{"compound": "orthorhombic CdNiF₄", "space_group": "Cmmm, #65", "method": "HSE06", "theoretical bandgap energy [eV]": 4.82}